Compound, Space group, System, Functional, Remark, Result, measured
Hf2WCrN2, P4mm, -, DFT-PBEsol, -, heat of formation -1.2 eV per atom, -
NaLiS₂, "P6₃/mmc, hexagonal", under biaxial strain of +2.25% in the (0001) plane, hybrid DFT (HSE06), -, calculated electronic band gap 2.2 eV, -
TiVGeSi₃, "C2, monoclinic", -, DFT-PBE, -, unit cell dimension a 4.759 Å; unit-cell edge length b 8.243 Å; length of lattice vector c 4.882 Å; density ρ 5.076 g cm⁻³; avg. NN distance rNN 2.528 Å; conventional-cell β 119.1 °, -
C49 TiSi2, Cmcm, -, r2SCAN+SOC, -, D(E) averaged from about 0.2 eV below to about 0.2 eV above EF 0.245 states/eV per atom, -
In₃GaSe₂S₂, "R3m, rhombohedral", under biaxial strain of -1.5% in the (0001) plane, PBE+D3(BJ), -, mean atomic volume 26 A^3/atom, -
Mg₂ZnSTe₂, "P3m1, trigonal", -, DFT-PBE, -, heat of formation -0.8 eV per atom, -
NiFe₂IrO₆, "P1̄, triclinic", -, DFT (r2SCAN), -, net magnetization 0.1 μB per atom, -
Ti₂N₂ClBr, "Pmm2, orthorhombic", under biaxial strain of -1.5% in the (001) plane, MACE-MPA-0+D3(BJ) (machine-learned potential), -, lowest zone-centre optic mode frequency (negative when imaginary) 79.71 1/cm, -
LiAg₂Al, "P4/mmm, tetragonal", -, MACE-MPA-0 (machine-learned potential), -, Hill-averaged shear modulus GH 23.76 GPa; Young's modulus E in the Hill approximation 63.37 GPa; elastic tensor component C11 73.78 GPa; elastic tensor component C12 61.33 GPa; elastic tensor component C13 54.63 GPa; elastic tensor component C33 82.01 GPa, -
3C-SiC, -, under biaxial strain of +2% in the (111) plane, hybrid DFT (HSE06), -, "calculated direct gap Eg,dir 5.624 eV", "unstrained SiC (3C, F-43m): smallest direct gap 6.0 eV (298 K)"
Hg₃SeTe₂, "P3̄m1, trigonal", -, optB88-vdW, doubtful, D(E) averaged from about 0.2 eV below to about 0.2 eV above EF 0.510 states/eV per atom, -
PdNi₉Al₂, "P4/mmm, tetragonal", under biaxial strain of -3% in the (001) plane, PET-OMat-S (machine-learned potential), -, mean atomic volume 11 A^3/atom, -